Simulation summary

[DFT-r2SCAN] aluminum nitride, H_i–Sc_Al pair, net spin 1 μB at charge 0 and 0 μB at charge -1 (remark: one charge is never the lowest (negative U); such values missed their lab check): relaxation energy (charge 0, from the geometry of charge -1) = 0.89 eV, Huang Rhys factor (charge 0, from the geometry of charge -1) = 14, effective phonon energy (charge 0, along the 0/-1 configuration coordinate) = 56 meV, relaxation energy (charge -1, from the geometry of charge 0) = 1.17 eV, Huang Rhys factor (charge -1, from the geometry of charge 0) = 16, effective phonon energy (charge -1, along the 0/-1 configuration coordinate) = 67 meV
[DD-r2SCAN] ferroelectric orthorhombic hafnium oxide, Mg_Hf, net spin 1 μB at charge +1 and 0 μB at charge 0, in a metastable form at charge 0 (remark: the same atoms are lower as another defect; such values missed their lab check): relaxation energy (charge +1, from the geometry of charge 0) = 1.29 eV, Huang Rhys factor (charge +1, from the geometry of charge 0) = 37, effective phonon energy (charge +1, along the +1/0 configuration coordinate) = 30 meV, relaxation energy (charge 0, from the geometry of charge +1) = 1.51 eV, Huang Rhys factor (charge 0, from the geometry of charge +1) = 39, effective phonon energy (charge 0, along the +1/0 configuration coordinate) = 34 meV
[DFT-HSE06] diamond cubic Si [Fd-3m], Au on Si's site next to N on Si's site, net spin 1 μB at charge +1 and 2 μB at charge 0 (remark: the spin is unsure; such values missed their lab check): relaxation energy (charge +1, from the geometry of charge 0) = 0.11 eV, Huang Rhys factor (charge +1, from the geometry of charge 0) = 6.0, effective phonon energy (charge +1, along the +1/0 configuration coordinate) = 19 meV, relaxation energy (charge 0, from the geometry of charge +1) = 0.12 eV, Huang Rhys factor (charge 0, from the geometry of charge +1) = 6.2, effective phonon energy (charge 0, along the +1/0 configuration coordinate) = 19 meV
[DFT-r2SCAN] HZO [Pc], Cr_Hf, net spin 2 μB at charge 0 and 3 μB at charge -1 (remark: such values missed their lab check): relaxation energy (charge 0, from the geometry of charge -1) = 1.00 eV, Huang Rhys factor (charge 0, from the geometry of charge -1) = 22, effective phonon energy (charge 0, along the 0/-1 configuration coordinate) = 38 meV, relaxation energy (charge -1, from the geometry of charge 0) = 1.18 eV, Huang Rhys factor (charge -1, from the geometry of charge 0) = 29, effective phonon energy (charge -1, along the 0/-1 configuration coordinate) = 36 meV
[DD-r2SCAN] alpha-Al2O3 [R-3c], Ga on Al's site next to interstitial H, net spin 0 μB at charge -1 and 1 μB at charge -2 (remark: such values missed their lab check): relaxation energy (charge -1, from the geometry of charge -2) = 1.85 eV, Huang Rhys factor (charge -1, from the geometry of charge -2) = 34, effective phonon energy (charge -1, along the -1/-2 configuration coordinate) = 48 meV, effective phonon energy (charge -2, along the -1/-2 configuration coordinate) = 46 meV, emission width at 0 K (hole capture at charge -2) = 0.74 eV
[DFT-HSE06] 4H-silicon carbide, vacancy on the silicon sublattice paired with a vanadium-for-silicon substitution, on the hexagonal site of Si and the quasi-cubic site of Si, net spin 0 μB at charge +1 and 1 μB at charge 0, in a metastable form at charge +1 (remark: the same atoms are lower as another defect; the spin is unsure; may be a broken-symmetry spin state; such values missed their lab check): relaxation energy (charge +1, from the geometry of charge 0) = 0.24 eV, Huang Rhys factor (charge +1, from the geometry of charge 0) = 3.5, effective phonon energy (charge +1, along the +1/0 configuration coordinate) = 56 meV, relaxation energy (charge 0, from the geometry of charge +1) = 0.28 eV, Huang Rhys factor (charge 0, from the geometry of charge +1) = 4.0, effective phonon energy (charge 0, along the +1/0 configuration coordinate) = 60 meV
[DD-r2SCAN] monoclinic ZrO2 [P21/c], Se on O's site, on the O site with 4 Zr neighbours at a mean 2.21 Å, net spin 0 μB at charge +6 and 1 μB at charge +5, in a metastable form at charge +6 (remark: it has rearranged away from the named sites; one charge is never the lowest (negative U); an unsure charge correction; such values missed their lab check): relaxation energy (charge +6, from the geometry of charge +5) = 2.01 eV, relaxation energy (charge +5, from the geometry of charge +6) = 3.16 eV
[DFT-HSE06] gallium nitride, Li_Ga–Ge_Ga pair, net spin 1 μB at charge 0 and 0 μB at charge -1 (remark: such values missed their lab check): relaxation energy (charge 0, from the geometry of charge -1) = 0.58 eV, Huang Rhys factor (charge 0, from the geometry of charge -1) = 14, effective phonon energy (charge 0, along the 0/-1 configuration coordinate) = 36 meV, relaxation energy (charge -1, from the geometry of charge 0) = 0.81 eV, Huang Rhys factor (charge -1, from the geometry of charge 0) = 17, effective phonon energy (charge -1, along the 0/-1 configuration coordinate) = 44 meV